Task: estimate the DFT-PBEsol result for diffusion of the pair of substitutional P and a vacancy on Si sites along the (211) twin boundary in C11b MoSi2 (remark: not checked against measurements).
Answer: E_segr vs the same defect in bulk MoSi₂ (<0 = bound) -0.86 eV

Task: estimate the DFT-PBEsol result for diffusion of the Mo self-interstitial along the coincidence interface of tetragonal MoSi2(110) with N-terminated TiN(111) (4:9 surface unit cells, twist angle 0.1°, in-plane strain in TiN of 0.9% and 0.6%) (remark: the same calculation in r2SCAN missed its lab check; an idealized interface).
Answer: E_segr vs the same defect in bulk MoSi₂ (<0 = bound) -8.29 eV